Computed values

TASK run on BaNiZnBr6 (P312) (remark: doubtful) finished: hole conductivity effective mass (directional harmonic mean) = 3.203 m_0
DFT (PBEsol) run on HfSn2GeO8 (Cmm2) finished: hole conductivity effective mass (directional harmonic mean) = 1.577 m_0, modulus of rigidity (Hill average) = 101.0 GPa, isotropic Young's modulus in the Voigt–Reuss–Hill (VRH) scheme = 260.8 GPa, Poisson's ratio from the Hill-averaged bulk and shear moduli = 0.291, polycrystalline longitudinal sound velocity = 6.813 km s⁻¹
rVV10 run on Y3BiS4Se2 (Pm) (remark: doubtful) finished: hole conductivity effective mass (directional harmonic mean) = 1.536 m_0
r2SCAN+D3(BJ) run on Cs2Rb2OAt2 (I4/mmm) (remark: doubtful) finished: hole conductivity effective mass (directional harmonic mean) = 1.576 m_0